DFT results

Co3Ag2Cu (C2/m, monoclinic) (same cell size and shape as Co3Ag2Al) was studied in PBEsol, where its N(E) within ~0.2 eV of EF equals 0.877 states/eV per atom, its spin polarisation in the vicinity of the Fermi level equals -65.35 % and its maximum local spin moment equals 1.740 Bohr magnetons.